Computed values

HSE predicts that a Si dangling bond (backed by three Si, a centre of the Pb family) with added F near the interface of Si2N2O on Si(001) (0.9 Å into the Si from interface 1) (remark: one site in one model; the site was built around H, so may be tight; a lower structure may be missing; not checked against measurements) has a defect binding energy (positive if binding is favorable) relative to F_i placed 8.0 Å inside the Si, with the Fermi energy at the VBM of Si of 2.13 eV, an energy gained on trapping F from an interstitial site 8.0 Å deep in the Si with E$_F$ at Si midgap of 2.82 eV and a binding energy E$_B$ in the n-type limit (E$_F$ at the Si CBM, reference: F interstitial 8.0 Å into the Si, positive means bound) of 2.76 eV.